Calculated properties

pair of neutral Br and Tl atoms in vacuum, lowest-energy state found, separate α and β spatial orbitals by scalar-relativistic r2SCAN → difference between the numbers of majority- and minority-spin electrons at 0.35 Å 0.00, difference between the numbers of majority- and minority-spin electrons at 0.4 Å 4, difference between the numbers of majority- and minority-spin electrons at 0.6 Å 2, difference between the numbers of majority- and minority-spin electrons at 0.7 Å 2, difference between the numbers of majority- and minority-spin electrons at 0.8 Å 0.00, difference between the numbers of majority- and minority-spin electrons at 0.9 Å 0.00
pair of neutral Zr and Tc atoms in vacuum, lowest-energy state found, separate α and β spatial orbitals by scalar-relativistic r2SCAN → difference between the numbers of majority- and minority-spin electrons at 1.5 Å 1, difference between the numbers of majority- and minority-spin electrons at 1.6 Å 1, difference between the numbers of majority- and minority-spin electrons at 1.8 Å 1
pair of neutral Ne and Tl atoms in vacuum, lowest-energy state found, separate α and β spatial orbitals by scalar-relativistic r2SCAN → difference between the numbers of majority- and minority-spin electrons at 1.2 Å 1, difference between the numbers of majority- and minority-spin electrons at 1.3 Å 1, difference between the numbers of majority- and minority-spin electrons at 1.4 Å 1, difference between the numbers of majority- and minority-spin electrons at 1.5 Å 1, difference between the numbers of majority- and minority-spin electrons at 1.6 Å 1, difference between the numbers of majority- and minority-spin electrons at 1.8 Å 1
pair of neutral Cd and Re atoms in vacuum, lowest-energy state found, separate α and β spatial orbitals by scalar-relativistic PBE0 (remark: unlike r2SCAN's) → difference between the numbers of majority- and minority-spin electrons at 0.7 Å 1
pair of neutral S and Pb atoms in vacuum, lowest-energy state found, separate α and β spatial orbitals by scalar-relativistic ωB97M-V (remark: unlike r2SCAN's) → difference between the numbers of majority- and minority-spin electrons at 0.45 Å 2, difference between the numbers of majority- and minority-spin electrons at 0.6 Å 0.00
pair of neutral Mn and Zn atoms in vacuum, lowest-energy state found, separate α and β spatial orbitals by scalar-relativistic MP2 (remark: unlike r2SCAN's) → difference between the numbers of majority- and minority-spin electrons at 0.9 Å 1, difference between the numbers of majority- and minority-spin electrons at 1.4 Å 5, difference between the numbers of majority- and minority-spin electrons at 1.5 Å 5
an isolated pair of neutral N and Sc atoms, lowest electronic state found, spin-unrestricted by scalar-relativistic MP2 (remark: unlike r2SCAN's) → difference between the numbers of majority- and minority-spin electrons at 0.125 Å 2, difference between the numbers of majority- and minority-spin electrons at 0.15 Å 2, difference between the numbers of majority- and minority-spin electrons at 0.2 Å 2, difference between the numbers of majority- and minority-spin electrons at 0.25 Å 2, difference between the numbers of majority- and minority-spin electrons at 0.3 Å 2, difference between the numbers of majority- and minority-spin electrons at 0.35 Å 2
pair of neutral Zn and Kr atoms in vacuum, lowest-energy state found, separate α and β spatial orbitals by scalar-relativistic r2SCAN → difference between the numbers of majority- and minority-spin electrons at 1.2 Å 0.00, difference between the numbers of majority- and minority-spin electrons at 1.3 Å 0.00, difference between the numbers of majority- and minority-spin electrons at 1.4 Å 0.00, difference between the numbers of majority- and minority-spin electrons at 1.5 Å 0.00, difference between the numbers of majority- and minority-spin electrons at 1.6 Å 0.00, difference between the numbers of majority- and minority-spin electrons at 1.8 Å 0.00
an isolated pair of neutral Cd and Xe atoms, lowest electronic state found, spin-unrestricted by scalar-relativistic r2SCAN (remark: spin-contaminated, so the true ground state's may differ) → difference between the numbers of majority- and minority-spin electrons at 0.6 Å 2
an isolated pair of neutral Ru and Ag atoms, lowest electronic state found, spin-unrestricted by scalar-relativistic r2SCAN → difference between the numbers of majority- and minority-spin electrons at 1.6 Å 3, difference between the numbers of majority- and minority-spin electrons at 1.8 Å 3, difference between the numbers of majority- and minority-spin electrons at 2 Å 3, difference between the numbers of majority- and minority-spin electrons at 2.2 Å 3, difference between the numbers of majority- and minority-spin electrons at 2.4 Å 3
pair of neutral Ti and Tl atoms in vacuum, lowest-energy state found, separate α and β spatial orbitals by scalar-relativistic MP2 (remark: unlike r2SCAN's) → difference between the numbers of majority- and minority-spin electrons at 1.8 Å 5, difference between the numbers of majority- and minority-spin electrons at 2.2 Å 1, difference between the numbers of majority- and minority-spin electrons at 2.4 Å 3
pair of neutral Mo and W atoms in vacuum, lowest-energy state found, separate α and β spatial orbitals by scalar-relativistic r2SCAN (remark: spin-contaminated, so the true ground state's may differ) → difference between the numbers of majority- and minority-spin electrons at 0.8 Å 0.00, difference between the numbers of majority- and minority-spin electrons at 0.9 Å 0.00, difference between the numbers of majority- and minority-spin electrons at 1 Å 0.00, difference between the numbers of majority- and minority-spin electrons at 1.1 Å 0.00, difference between the numbers of majority- and minority-spin electrons at 1.2 Å 0.00, difference between the numbers of majority- and minority-spin electrons at 1.3 Å 0.00
an isolated pair of neutral In and Bi atoms, lowest electronic state found, spin-unrestricted by scalar-relativistic r2SCAN → difference between the numbers of majority- and minority-spin electrons at 1.8 Å 0.00, difference between the numbers of majority- and minority-spin electrons at 2 Å 0.00, difference between the numbers of majority- and minority-spin electrons at 2.2 Å 2, difference between the numbers of majority- and minority-spin electrons at 2.4 Å 2, difference between the numbers of majority- and minority-spin electrons at 2.6 Å 2
pair of neutral Kr and Ir atoms in vacuum, lowest-energy state found, separate α and β spatial orbitals by scalar-relativistic CCSD(T) (remark: unlike r2SCAN's) → difference between the numbers of majority- and minority-spin electrons at 2.4 Å 1
pair of neutral Kr and Hf atoms in vacuum, lowest-energy state found, separate α and β spatial orbitals by scalar-relativistic Hartree-Fock (remark: unlike r2SCAN's) → difference between the numbers of majority- and minority-spin electrons at 0.4 Å 2, difference between the numbers of majority- and minority-spin electrons at 0.5 Å 2, difference between the numbers of majority- and minority-spin electrons at 1.2 Å 4, difference between the numbers of majority- and minority-spin electrons at 1.3 Å 2, difference between the numbers of majority- and minority-spin electrons at 1.4 Å 2, difference between the numbers of majority- and minority-spin electrons at 1.5 Å 2
pair of neutral Cd and Te atoms in vacuum, lowest-energy state found, separate α and β spatial orbitals by scalar-relativistic r2SCAN → difference between the numbers of majority- and minority-spin electrons at 0.35 Å 0.00, difference between the numbers of majority- and minority-spin electrons at 0.4 Å 0.00, difference between the numbers of majority- and minority-spin electrons at 0.45 Å 0.00, difference between the numbers of majority- and minority-spin electrons at 0.5 Å 2, difference between the numbers of majority- and minority-spin electrons at 0.6 Å 2, difference between the numbers of majority- and minority-spin electrons at 0.7 Å 2
an isolated pair of neutral Li and Ir atoms, lowest electronic state found, spin-unrestricted by scalar-relativistic r2SCAN → difference between the numbers of majority- and minority-spin electrons at 0.4 Å 0.00, difference between the numbers of majority- and minority-spin electrons at 0.45 Å 0.00, difference between the numbers of majority- and minority-spin electrons at 0.5 Å 0.00, difference between the numbers of majority- and minority-spin electrons at 0.6 Å 0.00, difference between the numbers of majority- and minority-spin electrons at 0.7 Å 0.00, difference between the numbers of majority- and minority-spin electrons at 0.8 Å 0.00
pair of neutral Cu and Rh atoms in vacuum, lowest-energy state found, separate α and β spatial orbitals by scalar-relativistic PBE0 (remark: unlike r2SCAN's) → difference between the numbers of majority- and minority-spin electrons at 1.6 Å 2
pair of neutral Ag and Pb atoms in vacuum, lowest-energy state found, separate α and β spatial orbitals by scalar-relativistic r2SCAN (remark: spin-contaminated, so the true ground state's may differ) → difference between the numbers of majority- and minority-spin electrons at 0.6 Å 1
an isolated pair of neutral B and Bi atoms, lowest electronic state found, spin-unrestricted by scalar-relativistic r2SCAN (remark: spin-contaminated, so the true ground state's may differ) → difference between the numbers of majority- and minority-spin electrons at 0.2 Å 0.00
pair of neutral Mn and Se atoms in vacuum, lowest-energy state found, separate α and β spatial orbitals by scalar-relativistic MP2 (remark: unlike r2SCAN's) → difference between the numbers of majority- and minority-spin electrons at 1.2 Å 1, difference between the numbers of majority- and minority-spin electrons at 1.3 Å 1, difference between the numbers of majority- and minority-spin electrons at 1.4 Å 1
pair of neutral Mo and Pd atoms in vacuum, lowest-energy state found, separate α and β spatial orbitals by scalar-relativistic r2SCAN → difference between the numbers of majority- and minority-spin electrons at 1.5 Å 2, difference between the numbers of majority- and minority-spin electrons at 1.6 Å 4, difference between the numbers of majority- and minority-spin electrons at 1.8 Å 4
pair of neutral B and Ne atoms in vacuum, lowest-energy state found, separate α and β spatial orbitals by scalar-relativistic r2SCAN → difference between the numbers of majority- and minority-spin electrons at 2 Å 1, difference between the numbers of majority- and minority-spin electrons at 2.2 Å 1, difference between the numbers of majority- and minority-spin electrons at 2.4 Å 1, difference between the numbers of majority- and minority-spin electrons at 2.6 Å 1
an isolated pair of neutral Ca and Br atoms, lowest electronic state found, spin-unrestricted by scalar-relativistic r2SCAN → difference between the numbers of majority- and minority-spin electrons at 0.6 Å 1, difference between the numbers of majority- and minority-spin electrons at 0.7 Å 1, difference between the numbers of majority- and minority-spin electrons at 0.8 Å 1, difference between the numbers of majority- and minority-spin electrons at 0.9 Å 1, difference between the numbers of majority- and minority-spin electrons at 1 Å 3, difference between the numbers of majority- and minority-spin electrons at 1.1 Å 3